Relaxed structures from a DFT study of an O vacancy near the interface of amorphous Al2O3 on bixbyite In2O3(001)

They can include metastable forms and reference structures, such as a clean host or a free molecule. Learned potentials proposed many of the starting structures, and made any amorphous part.

A periodic cell (Al44In48O137, charge +2), relaxed in r2SCAN:
229
Lattice="10.1571 0 0 0 10.1571 0 0 0 26.5713" pbc="T T T"
O 1.548 1.126 -0.001
O 9.516 3.244 0.032
O 8.744 6.375 -0.001
O 6.377 3.9 0.233
O 1.863 4.37 0.216
O 3.819 9.34 0.36
In 2.627 7.715 1.05
In 0.053 4.926 1.136
In 7.829 2.672 1.199
In 7.629 7.731 1.239
In 0.187 9.896 1.163
In 5.231 0.481 1.299
In 2.679 2.735 1.298
In 5.404 5.34 1.43
O 9.265 1.264 2.145
O 1.184 6.426 2.132
O 6.29 9.046 2.151
O 4.151 3.966 2.278
O 4.001 6.727 2.386
O 1.686 9.145 2.426
O 8.702 4.133 2.531
O 9.073 8.671 2.523
O 3.628 1.274 2.579
O 6.812 6.331 2.599
O 6.454 1.677 2.65
O 1.329 3.638 2.697
In 7.794 0.114 3.393
In 2.639 5.208 3.38
In 9.954 2.679 3.747
In 0.463 7.74 3.703
In 5.498 7.735 3.734
In 4.896 2.63 3.821
In 2.638 0.133 4.052
In 7.787 5.207 4.144
O 6.428 3.655 4.844
O 9.092 6.799 4.834
O 3.975 8.706 4.775
O 8.725 1.263 4.904
O 1.334 1.696 4.853
O 3.645 4.114 4.941
O 1.707 6.346 4.895
O 6.761 9.168 4.88
O 1.231 9.097 5.231
O 4.072 1.311 5.312
O 9.201 4.019 5.31
O 6.306 6.421 5.28
In 5.212 9.955 6.25
In 0.142 0.488 6.261
In 2.672 2.692 6.27
In 7.762 2.684 6.276
In 5.207 4.882 6.28
In 0.148 5.577 6.272
In 2.659 7.765 6.253
In 7.743 7.769 6.253
O 6.322 1.356 7.195
O 1.265 4.041 7.231
O 4.087 6.433 7.211
O 9.173 9.109 7.188
O 1.707 1.269 7.598
O 6.793 4.124 7.576
O 8.726 6.355 7.572
O 6.401 8.747 7.644
O 3.629 9.198 7.557
O 9.111 1.719 7.667
O 4.017 3.655 7.698
O 1.331 6.808 7.669
In 7.746 0.16 8.42
In 2.682 5.237 8.461
In 0.496 2.699 8.787
In 5.569 2.704 8.799
In 4.858 7.787 8.769
In 9.949 7.787 8.78
In 2.68 0.168 9.123
In 7.769 5.249 9.112
O 6.422 6.828 9.835
O 6.797 1.287 9.943
O 4.013 1.737 9.94
O 9.123 3.681 9.867
O 1.331 8.764 9.888
O 8.725 9.218 9.943
O 1.718 4.127 10.006
O 3.638 6.378 9.979
O 6.367 4.067 10.319
O 9.202 6.444 10.343
O 4.091 9.153 10.32
O 1.258 1.373 10.368
In 5.203 0.533 11.315
In 7.804 2.723 11.269
In 0.16 4.898 11.308
In 5.264 5.619 11.286
In 2.683 7.826 11.297
In 7.732 7.799 11.277
In 0.121 10.005 11.298
In 2.683 2.688 11.357
O 4.145 4.047 12.19
O 6.288 9.139 12.22
O 1.255 6.441 12.344
O 9.195 1.387 12.363
O 6.439 1.818 12.605
O 8.786 4.129 12.629
O 6.819 6.371 12.598
O 9.095 8.786 12.643
O 4.04 6.898 12.68
O 1.686 9.206 12.652
O 3.641 1.325 12.846
O 1.409 3.675 12.796
In 7.683 0.157 13.403
In 2.775 5.295 13.391
In 4.959 2.768 13.804
In 0.404 7.761 13.772
In 10.007 2.74 13.896
In 5.523 7.781 13.903
In 7.914 5.333 14.134
In 2.574 0.083 14.252
O 4.08 4.45 14.852
O 8.948 7 14.873
O 6.966 9.017 14.862
O 6.749 3.603 14.999
O 4.162 9.075 15.008
O 1.083 1.425 15.061
O 8.701 1.148 15.181
O 5.826 1.302 15.165
O 2.157 6.281 15.23
O 9.375 4.171 15.327
O 6.203 6.251 15.257
O 1.143 8.907 15.431
Al 7.285 2.05 15.746
Al 7.967 8.082 15.888
Al 4.791 0.214 16.031
Al 10.138 0.19 16.056
Al 5.899 4.747 16.077
O 3.371 1.236 16.254
Al 3.118 4.992 16.282
O 1.678 3.917 16.401
Al 1.732 7.376 16.585
Al 1.92 2.116 16.695
Al 0.107 4.806 16.68
O 9.133 9.054 16.862
O 4.634 4.094 17.151
O 0.218 6.521 17.184
O 7.387 4.891 17.287
O 7.012 7.696 17.33
O 0.636 1.092 17.491
O 7.337 2.104 17.523
O 5.601 10.038 17.535
O 3.1 6.284 17.57
O 1.459 8.507 17.982
Al 7.98 3.559 18.329
O 9.755 3.973 18.263
Al 7.423 6.316 18.279
Al 9.848 8.099 18.256
Al 5.875 8.507 18.449
O 2.417 2.771 18.473
Al 4.134 3.193 18.549
Al 6.552 0.913 18.684
O 4.206 8.216 19.014
Al 4.008 6.356 19.147
Al 0.77 0.735 19.222
O 5.927 6.466 19.18
Al 1.048 3.593 19.327
O 8.772 6.911 19.313
Al 2.564 8.745 19.263
O 5.034 1.853 19.401
O 6.864 9.471 19.54
O 9.779 9.53 19.527
O 2.458 0.278 19.746
O 6.923 3.926 19.686
O 4.226 4.564 19.657
O 7.747 1.494 20.048
O 0.266 2.193 20.135
O 1.746 4.796 20.356
O 2.218 7.427 20.406
Al 8.315 9.879 20.544
Al 5.944 5.287 20.599
Al 3.921 1.028 20.759
Al 6.443 2.577 20.894
Al 8.573 6.734 21.107
O 4.405 6.354 21.175
Al 3.621 4.237 21.365
Al 9.174 2.316 21.472
O 3.084 2.479 21.481
O 7.295 5.714 21.646
Al 1.577 6.057 21.618
O 8.128 8.384 21.614
O 5.519 1.22 21.74
Al 3.496 7.761 21.653
O 5.4 3.959 21.772
O 3.727 9.508 21.78
O 9.165 0.596 21.994
O 9.989 6.107 21.99
O 7.692 2.986 22.106
O 0.09 3.377 22.502
O 2.514 4.661 22.723
Al 1.797 2.865 22.767
O 1.56 0.997 22.928
O 2.317 7.31 22.866
Al 6.818 4.24 23.093
Al 2.956 10.125 23.23
Al 8.066 8.681 23.314
Al 0.017 0.33 23.412
Al 9.847 4.931 23.392
Al 5.79 1.145 23.473
O 9.795 8.846 23.894
O 7.109 10.088 23.946
O 6.005 5.57 24.045
O 4.211 0.72 24.194
O 6.105 2.732 24.171
O 8.303 4.715 24.163
O 0.837 5.797 24.513
O 7.948 7.418 24.478
O 1.644 3.074 24.563
Al 1.862 7.528 24.603
O 2.377 9.286 24.62
O 9.499 1.206 24.822
Al 2.287 4.715 25.106
Al 4.758 5.947 25.164
Al 7.414 5.9 25.213
Al 7.978 0.444 25.447
O 4.08 4.322 25.372
O 3.168 6.637 25.45
Al 9.428 7.807 25.501
Al 0.481 2.319 25.667
Al 5.275 3.022 25.699
Al 3.18 0.359 25.79
O 0.91 7.955 26.187
O 5.983 6.567 26.349
O 8.656 9.224 26.399
O 6.847 1.204 26.495
O 4.147 1.845 26.492

A periodic cell (Al44In48O137), relaxed in r2SCAN:
229
Lattice="10.1571 0 0 0 10.1571 0 0 0 26.5713" pbc="T T T"
O 6.396 3.922 0.207
O 1.905 4.451 0.244
O 3.85 9.392 0.368
In 2.636 7.719 0.995
In 7.853 2.654 1.139
In 0.049 4.932 1.076
In 0.206 9.826 1.088
In 7.63 7.738 1.18
In 5.254 0.507 1.288
In 2.667 2.749 1.264
In 5.39 5.362 1.373
O 9.291 1.231 2.098
O 1.171 6.409 2.135
O 6.306 9.053 2.138
O 4.157 3.982 2.255
O 4.002 6.744 2.357
O 1.703 9.14 2.426
O 8.715 4.121 2.477
O 9.076 8.65 2.484
O 3.635 1.297 2.564
O 6.48 1.692 2.634
O 6.82 6.331 2.554
O 1.336 3.62 2.682
In 2.635 5.213 3.343
In 7.815 0.102 3.352
In 9.959 2.656 3.701
In 0.471 7.74 3.674
In 5.504 7.739 3.698
In 4.902 2.641 3.789
In 2.644 0.131 4.02
In 7.796 5.204 4.092
O 1.337 1.691 4.844
O 6.434 3.658 4.83
O 9.099 6.796 4.82
O 3.989 8.708 4.772
O 8.732 1.253 4.883
O 3.646 4.119 4.926
O 1.718 6.341 4.891
O 6.776 9.172 4.866
O 1.236 9.092 5.228
O 4.082 1.316 5.298
O 9.206 4.013 5.274
O 6.314 6.42 5.253
In 0.146 0.483 6.241
In 2.675 2.692 6.245
In 7.768 2.681 6.246
In 0.153 5.572 6.244
In 2.665 7.763 6.234
In 7.748 7.766 6.228
In 5.22 9.954 6.225
In 5.211 4.885 6.253
O 6.328 1.352 7.193
O 1.263 4.038 7.225
O 4.096 6.431 7.211
O 9.177 9.107 7.191
O 1.71 1.27 7.596
O 6.796 4.118 7.567
O 8.732 6.351 7.566
O 6.408 8.742 7.638
O 3.636 9.196 7.558
O 9.11 1.719 7.657
O 4.018 3.654 7.69
O 1.337 6.806 7.667
In 7.749 0.157 8.411
In 2.684 5.236 8.448
In 0.496 2.695 8.773
In 5.571 2.7 8.783
In 4.862 7.787 8.76
In 9.952 7.782 8.77
In 2.68 0.164 9.114
In 7.769 5.245 9.098
O 6.421 6.827 9.845
O 6.797 1.28 9.948
O 4.016 1.734 9.942
O 9.123 3.672 9.872
O 1.33 8.758 9.901
O 1.717 4.127 10.004
O 3.637 6.377 9.981
O 8.725 9.216 9.951
O 6.37 4.065 10.316
O 9.199 6.44 10.345
O 4.091 9.151 10.329
O 1.255 1.367 10.371
In 5.203 0.533 11.319
In 7.798 2.716 11.27
In 0.153 4.891 11.305
In 5.259 5.615 11.282
In 2.684 7.822 11.302
In 7.735 7.795 11.282
In 0.122 9.997 11.306
In 2.681 2.685 11.351
O 4.143 4.044 12.181
O 6.288 9.137 12.234
O 9.192 1.38 12.378
O 1.245 6.436 12.355
O 6.436 1.821 12.621
O 8.774 4.124 12.64
O 6.811 6.372 12.613
O 4.035 6.891 12.693
O 9.101 8.775 12.66
O 1.686 9.197 12.675
O 1.39 3.663 12.786
O 3.633 1.322 12.857
In 7.682 0.148 13.415
In 2.754 5.286 13.392
In 4.946 2.771 13.82
In 0.417 7.754 13.805
In 10.002 2.738 13.908
In 5.521 7.77 13.918
In 7.9 5.327 14.143
In 2.571 0.083 14.272
O 3.97 4.376 14.836
O 8.945 6.99 14.889
O 6.978 8.995 14.877
O 6.742 3.598 15.042
O 4.167 9.073 15.013
O 1.078 1.427 15.086
O 8.694 1.139 15.199
O 5.816 1.292 15.171
O 9.369 4.172 15.339
O 6.16 6.213 15.269
O 2.143 6.296 15.252
O 1.143 8.912 15.471
Al 7.274 2.034 15.764
Al 7.991 8.083 15.915
Al 4.788 0.204 16.05
Al 10.141 0.19 16.081
Al 5.971 4.746 16.173
O 3.361 1.216 16.284
Al 3.108 4.986 16.29
O 1.66 3.914 16.419
Al 1.916 2.115 16.728
Al 0.095 4.798 16.705
Al 1.726 7.353 16.65
O 9.139 9.061 16.894
O 4.64 4.093 17.144
O 0.188 6.515 17.211
O 7.426 4.891 17.335
O 7.051 7.66 17.345
O 0.624 1.089 17.52
O 7.331 2.1 17.535
O 5.645 10.01 17.519
O 3.063 6.258 17.6
O 1.45 8.479 18.059
O 9.761 3.956 18.286
Al 7.452 6.312 18.349
Al 9.835 8.108 18.309
Al 7.998 3.529 18.369
O 2.414 2.781 18.482
Al 5.889 8.469 18.454
Al 4.132 3.203 18.556
Al 6.542 0.89 18.7
O 4.214 8.23 18.954
Al 3.903 6.386 19.243
O 5.931 6.481 19.198
Al 0.736 0.721 19.256
Al 2.596 8.755 19.321
O 5.01 1.838 19.373
Al 1.052 3.591 19.364
O 8.783 6.937 19.381
O 6.85 9.448 19.557
O 9.745 9.521 19.577
O 2.433 0.295 19.738
O 6.926 3.93 19.697
O 4.218 4.561 19.667
O 7.72 1.478 20.043
O 0.257 2.192 20.163
O 1.746 4.81 20.365
O 2.407 7.356 20.4
Al 5.951 5.295 20.606
Al 8.269 9.865 20.619
Al 3.908 1.038 20.759
Al 6.473 2.578 20.904
O 4.458 6.295 21.211
Al 8.587 6.795 21.199
Al 3.645 4.228 21.394
O 3.071 2.476 21.502
Al 9.226 2.294 21.56
Al 1.643 6.086 21.638
O 5.513 1.243 21.721
O 7.312 5.72 21.656
O 8.009 8.405 21.723
O 3.673 9.561 21.744
O 5.426 3.943 21.77
Al 3.713 7.762 21.818
O 9.169 0.564 21.999
O 10.034 6.132 21.984
O 7.72 2.979 22.114
O 0.109 3.399 22.531
O 2.531 4.662 22.735
Al 1.8 2.851 22.812
O 2.372 7.313 22.854
O 1.486 0.966 22.956
Al 6.836 4.25 23.092
Al 2.936 0.006 23.224
Al 6.977 8.402 23.199
Al 10.146 0.087 23.388
Al 9.867 4.966 23.392
Al 5.718 1.22 23.463
O 0.112 8.582 23.944
O 6.925 10.091 23.932
O 6.001 5.586 24.025
O 4.117 0.913 24.145
O 8.306 4.759 24.134
O 6.108 2.785 24.165
O 7.901 7.5 24.392
O 0.812 5.819 24.532
Al 1.744 7.665 24.536
O 1.646 3.096 24.592
O 2.533 9.293 24.648
O 9.473 1.059 24.765
Al 2.272 4.788 25.123
Al 4.717 6.072 25.091
Al 7.408 5.953 25.172
Al 7.91 0.37 25.377
O 4.08 4.417 25.357
O 3.091 6.696 25.424
Al 9.429 7.826 25.389
Al 0.454 2.227 25.583
Al 5.253 3.107 25.675
Al 3.212 0.405 25.781
O 5.965 6.625 26.304
O 0.877 8.039 26.3
O 8.608 9.184 26.325
O 1.565 1.122 26.526
O 6.866 1.186 26.475
O 4.17 1.901 26.483
O 9.545 3.208 26.532
O 8.739 6.385 26.475

A periodic cell (Al44In48O137, charge +1, net moment 1 μB), relaxed in r2SCAN:
229
Lattice="10.1571 0 0 0 10.1571 0 0 0 26.5713" pbc="T T T"
O 9.567 3.226 0.035
O 8.778 6.363 0.013
O 6.415 3.902 0.21
O 1.911 4.384 0.24
O 3.834 9.323 0.334
In 2.62 7.733 1.062
In 7.853 2.669 1.198
In 0.08 4.913 1.157
In 7.655 7.728 1.25
In 0.197 9.932 1.183
In 5.245 0.467 1.293
In 2.701 2.719 1.298
In 5.42 5.34 1.422
O 1.188 6.433 2.139
O 6.301 9.038 2.147
O 9.273 1.278 2.159
O 4.175 3.956 2.267
O 4.007 6.725 2.368
O 1.693 9.158 2.425
O 8.714 4.13 2.53
O 9.084 8.684 2.527
O 3.643 1.26 2.571
O 6.466 1.676 2.639
O 6.824 6.327 2.596
O 1.346 3.632 2.695
In 7.796 0.116 3.404
In 2.656 5.21 3.379
In 0.464 7.74 3.712
In 5.498 7.73 3.732
In 4.911 2.624 3.818
In 9.966 2.683 3.759
In 2.647 0.132 4.058
In 7.792 5.203 4.144
O 6.437 3.65 4.849
O 9.094 6.797 4.839
O 3.976 8.702 4.78
O 8.731 1.26 4.914
O 1.341 1.693 4.858
O 3.653 4.109 4.938
O 1.712 6.339 4.9
O 6.761 9.166 4.884
O 1.234 9.094 5.237
O 4.079 1.312 5.312
O 9.206 4.017 5.315
O 6.309 6.417 5.281
In 0.144 0.482 6.264
In 2.676 2.691 6.269
In 7.765 2.68 6.28
In 5.208 4.882 6.277
In 0.152 5.574 6.274
In 2.661 7.76 6.255
In 7.743 7.765 6.254
In 5.213 9.952 6.25
O 6.32 1.352 7.202
O 1.265 4.037 7.239
O 4.089 6.429 7.221
O 9.175 9.104 7.199
O 1.708 1.268 7.605
O 6.79 4.119 7.582
O 8.727 6.351 7.579
O 3.629 9.197 7.566
O 9.109 1.713 7.677
O 4.014 3.653 7.703
O 1.335 6.805 7.681
O 6.402 8.743 7.651
In 7.745 0.154 8.421
In 2.681 5.233 8.464
In 0.494 2.694 8.786
In 5.564 2.699 8.795
In 4.856 7.785 8.769
In 9.947 7.782 8.783
In 2.675 0.164 9.125
In 7.762 5.247 9.11
O 6.417 6.827 9.842
O 6.792 1.279 9.945
O 4.008 1.737 9.95
O 9.119 3.679 9.867
O 1.324 8.763 9.901
O 1.716 4.123 10.018
O 3.634 6.372 9.989
O 8.719 9.216 9.956
O 6.358 4.062 10.325
O 4.085 9.149 10.331
O 1.248 1.368 10.38
O 9.192 6.443 10.351
In 5.201 0.529 11.31
In 7.801 2.714 11.259
In 0.15 4.895 11.305
In 5.255 5.616 11.28
In 2.674 7.821 11.298
In 7.728 7.796 11.28
In 0.113 9.997 11.306
In 2.672 2.682 11.36
O 4.135 4.05 12.212
O 6.28 9.136 12.231
O 1.245 6.435 12.337
O 9.186 1.377 12.375
O 6.437 1.817 12.598
O 8.775 4.122 12.623
O 6.801 6.369 12.599
O 4.025 6.894 12.691
O 9.086 8.779 12.662
O 1.672 9.191 12.672
O 1.407 3.668 12.813
O 3.628 1.324 12.853
In 7.671 0.152 13.415
In 2.763 5.294 13.391
In 4.953 2.769 13.786
In 0.396 7.739 13.783
In 9.996 2.73 13.89
In 5.51 7.787 13.896
In 7.881 5.321 14.124
In 2.556 0.081 14.255
O 4.089 4.467 14.893
O 8.929 6.979 14.87
O 6.953 9.011 14.878
O 6.701 3.62 15.005
O 4.153 9.08 15.006
O 5.824 1.306 15.124
O 1.054 1.403 15.068
O 8.678 1.142 15.202
O 2.072 6.254 15.205
O 9.326 4.153 15.305
O 6.187 6.273 15.259
O 1.131 8.885 15.464
Al 7.266 2.069 15.735
Al 7.938 8.041 15.89
Al 4.786 0.235 16
Al 10.113 0.169 16.064
Al 5.815 4.767 16.064
O 3.359 1.242 16.223
Al 3.057 4.976 16.274
O 1.632 3.893 16.389
Al 1.687 7.359 16.587
Al 1.906 2.097 16.698
Al 0.054 4.794 16.653
O 9.105 9.026 16.867
O 4.581 4.155 17.23
O 0.171 6.503 17.176
O 7.305 4.923 17.29
O 6.977 7.679 17.346
O 0.65 1.042 17.499
O 7.286 2.143 17.505
O 3.038 6.287 17.505
O 5.638 10.121 17.49
O 1.431 8.447 18.053
O 9.67 3.899 18.17
Al 7.909 3.59 18.308
Al 7.33 6.309 18.334
Al 9.811 8.063 18.26
Al 5.886 8.599 18.372
O 2.384 2.773 18.474
Al 4.071 3.273 18.642
Al 6.539 0.969 18.678
O 4.23 8.243 18.773
Al 3.936 6.387 19.058
Al 0.776 0.684 19.228
Al 0.945 3.58 19.249
Al 2.64 8.732 19.236
O 5.847 6.45 19.265
O 8.722 6.903 19.317
O 5.011 1.898 19.415
O 6.829 9.509 19.533
O 9.757 9.5 19.536
O 6.891 3.958 19.699
O 2.474 0.243 19.768
O 4.064 4.655 19.787
O 7.753 1.51 20.017
O 0.276 2.155 20.112
O 1.342 4.948 20.14
O 2.604 7.239 20.285
Al 8.295 9.879 20.541
Al 5.985 5.366 20.729
Al 3.969 1.018 20.771
Al 6.495 2.581 20.902
Al 8.615 6.734 21.117
Al 9.224 2.303 21.458
O 3.163 2.481 21.524
Al 3.803 4.224 21.529
Al 1.566 6.013 21.5
O 4.65 6.312 21.603
O 8.107 8.379 21.609
O 5.572 1.196 21.729
O 7.41 5.664 21.692
Al 3.621 7.674 21.741
O 5.509 3.913 21.814
O 3.775 9.458 21.762
O 9.183 0.582 21.968
O 10.018 6.171 22.03
O 7.752 2.945 22.11
O 0.116 3.375 22.475
O 2.456 4.68 22.539
Al 1.809 2.861 22.731
O 2.229 7.348 22.747
O 1.577 0.987 22.898
Al 6.931 4.175 23.143
Al 2.971 10.098 23.194
Al 8.083 8.641 23.321
Al 0.031 0.315 23.39
Al 9.903 4.94 23.376
Al 5.821 1.105 23.468
O 9.808 8.839 23.882
O 7.134 10.053 23.948
O 6.101 5.481 24.075
O 4.224 0.707 24.159
O 6.167 2.679 24.175
O 8.394 4.667 24.199
O 1.683 3.111 24.527
O 0.891 5.774 24.495
O 7.994 7.374 24.482
Al 1.873 7.495 24.532
O 2.408 9.254 24.58
O 9.523 1.214 24.787
Al 4.817 5.904 25.125
Al 2.326 4.742 25.152
Al 7.475 5.854 25.245
O 4.114 4.28 25.322
O 3.213 6.577 25.292
Al 8.015 0.438 25.439
Al 9.465 7.794 25.508
Al 0.516 2.325 25.629
Al 5.318 2.995 25.693
Al 3.202 0.341 25.762
O 0.964 7.9 26.139
O 6.003 6.554 26.331
O 8.704 9.221 26.389
O 1.581 1.125 26.52
O 6.882 1.195 26.487
O 4.18 1.823 26.474

A periodic cell (Al44In48O137), relaxed in r2SCAN:
229
Lattice="10.1571 0 0 0 10.1571 0 0 0 26.5713" pbc="T T T"
O 9.568 3.23 0.025
O 8.774 6.366 0.004
O 6.428 3.919 0.188
O 1.907 4.376 0.222
O 3.835 9.32 0.32
In 2.613 7.744 1.071
In 7.852 2.681 1.198
In 0.083 4.915 1.159
In 0.196 9.954 1.198
In 5.242 0.465 1.294
In 2.704 2.722 1.298
In 7.665 7.734 1.26
In 5.423 5.349 1.419
O 1.184 6.441 2.136
O 6.301 9.042 2.144
O 9.266 1.296 2.16
O 4.18 3.958 2.256
O 4.007 6.729 2.363
O 1.695 9.167 2.427
O 8.715 4.139 2.526
O 9.086 8.698 2.529
O 3.643 1.262 2.565
O 6.465 1.685 2.626
O 6.827 6.331 2.593
O 1.347 3.642 2.688
In 7.791 0.126 3.409
In 2.66 5.218 3.379
In 0.462 7.747 3.717
In 5.494 7.734 3.734
In 4.914 2.631 3.815
In 9.969 2.692 3.76
In 2.649 0.139 4.061
In 7.792 5.208 4.144
O 6.439 3.653 4.85
O 9.092 6.803 4.841
O 3.974 8.708 4.785
O 8.731 1.267 4.918
O 1.342 1.702 4.857
O 3.655 4.115 4.935
O 1.712 6.344 4.903
O 6.758 9.173 4.886
O 1.232 9.1 5.241
O 4.081 1.321 5.311
O 9.207 4.022 5.316
O 6.309 6.423 5.281
In 0.143 0.487 6.264
In 2.676 2.699 6.267
In 7.765 2.686 6.281
In 5.208 4.889 6.275
In 0.153 5.58 6.274
In 2.66 7.766 6.256
In 7.743 7.771 6.253
In 5.213 9.959 6.25
O 6.318 1.358 7.209
O 1.265 4.043 7.244
O 4.091 6.434 7.226
O 9.175 9.109 7.206
O 1.708 1.275 7.607
O 6.789 4.125 7.585
O 8.729 6.356 7.582
O 3.631 9.203 7.571
O 9.107 1.719 7.683
O 4.013 3.66 7.706
O 1.338 6.81 7.688
O 6.404 8.749 7.656
In 7.745 0.16 8.42
In 2.682 5.238 8.464
In 0.494 2.7 8.783
In 5.564 2.705 8.793
In 4.858 7.79 8.766
In 9.948 7.788 8.78
In 2.676 0.171 9.123
In 7.763 5.252 9.107
O 6.417 6.831 9.847
O 9.121 3.686 9.871
O 1.323 8.769 9.907
O 6.794 1.282 9.952
O 4.01 1.744 9.957
O 1.719 4.13 10.027
O 3.635 6.375 9.996
O 8.717 9.223 9.963
O 6.36 4.065 10.332
O 4.086 9.153 10.336
O 1.249 1.375 10.386
O 9.192 6.451 10.357
In 5.205 0.532 11.305
In 7.804 2.717 11.255
In 0.152 4.903 11.3
In 5.256 5.621 11.277
In 2.674 7.825 11.294
In 7.727 7.801 11.276
In 0.112 10.003 11.301
In 2.672 2.688 11.359
O 4.138 4.056 12.22
O 6.279 9.14 12.238
O 1.245 6.439 12.344
O 9.191 1.382 12.382
O 6.444 1.82 12.605
O 8.78 4.126 12.626
O 6.8 6.375 12.605
O 4.024 6.902 12.698
O 9.083 8.785 12.667
O 1.669 9.195 12.676
O 1.415 3.673 12.826
O 3.63 1.329 12.862
In 7.674 0.155 13.411
In 2.765 5.301 13.389
In 4.957 2.775 13.78
In 0.392 7.745 13.777
In 10.001 2.735 13.885
In 5.511 7.795 13.893
In 7.885 5.327 14.12
In 2.557 0.084 14.25
O 4.102 4.484 14.901
O 8.932 6.981 14.877
O 6.951 9.021 14.883
O 6.706 3.627 15.005
O 4.15 9.083 15.016
O 5.819 1.318 15.132
O 1.056 1.406 15.074
O 8.679 1.143 15.208
O 2.073 6.252 15.211
O 9.329 4.154 15.308
O 6.194 6.286 15.266
O 1.13 8.887 15.467
Al 7.268 2.075 15.731
Al 7.933 8.043 15.887
Al 4.784 0.242 16.002
Al 10.111 0.171 16.062
Al 5.807 4.773 16.052
O 3.361 1.246 16.241
Al 3.058 4.983 16.275
O 1.635 3.897 16.395
Al 1.687 7.365 16.583
Al 1.904 2.098 16.696
Al 0.057 4.799 16.651
O 9.103 9.027 16.868
O 4.583 4.158 17.232
O 0.175 6.506 17.18
O 7.305 4.927 17.286
O 6.977 7.686 17.349
O 0.646 1.043 17.5
O 7.288 2.145 17.502
O 3.043 6.294 17.507
O 5.639 10.125 17.49
O 1.432 8.452 18.051
O 9.668 3.901 18.166
Al 7.907 3.595 18.301
Al 7.329 6.312 18.329
Al 9.812 8.064 18.256
Al 5.886 8.605 18.371
O 2.382 2.771 18.476
Al 4.069 3.271 18.637
Al 6.542 0.973 18.675
O 4.234 8.248 18.776
Al 3.938 6.388 19.06
Al 0.777 0.684 19.226
Al 0.942 3.582 19.243
Al 2.642 8.732 19.233
O 5.846 6.446 19.259
O 8.72 6.908 19.312
O 5.012 1.897 19.411
O 6.831 9.512 19.532
O 9.758 9.501 19.534
O 6.888 3.956 19.693
O 2.475 0.243 19.764
O 4.059 4.652 19.781
O 7.755 1.512 20.012
O 0.276 2.156 20.105
O 1.332 4.957 20.122
O 2.604 7.239 20.275
Al 8.296 9.881 20.541
Al 5.987 5.366 20.725
Al 3.973 1.014 20.768
Al 6.495 2.582 20.897
Al 8.615 6.739 21.112
Al 9.225 2.305 21.452
O 3.166 2.476 21.515
Al 3.805 4.217 21.519
Al 1.562 6.011 21.493
O 4.652 6.317 21.588
O 8.106 8.382 21.605
O 5.576 1.194 21.723
O 7.412 5.666 21.678
Al 3.616 7.673 21.736
O 5.509 3.913 21.805
O 3.775 9.457 21.753
O 9.184 0.586 21.96
O 10.014 6.168 22.02
O 7.753 2.948 22.101
O 0.117 3.377 22.461
O 2.455 4.678 22.514
Al 1.808 2.859 22.722
O 2.218 7.349 22.729
O 1.576 0.984 22.879
Al 6.93 4.167 23.147
Al 2.969 10.096 23.186
Al 8.084 8.642 23.32
Al 0.031 0.318 23.386
Al 9.899 4.938 23.37
Al 5.822 1.102 23.465
O 9.806 8.844 23.871
O 7.137 10.056 23.941
O 4.222 0.707 24.144
O 6.104 5.48 24.059
O 6.168 2.679 24.162
O 8.392 4.663 24.192
O 1.688 3.108 24.509
O 0.897 5.758 24.471
O 7.999 7.367 24.468
Al 1.871 7.484 24.521
O 2.409 9.247 24.567
O 9.524 1.227 24.772
Al 2.335 4.739 25.141
Al 4.82 5.889 25.115
Al 7.471 5.853 25.247
O 3.217 6.554 25.242
O 4.121 4.264 25.307
Al 8.02 0.448 25.436
Al 9.461 7.797 25.508
Al 0.523 2.333 25.625
Al 5.332 2.985 25.695
Al 3.2 0.343 25.757
O 0.967 7.874 26.112
O 5.996 6.553 26.313
O 8.707 9.23 26.378
O 1.589 1.128 26.498
O 6.875 1.216 26.464
O 4.185 1.819 26.465
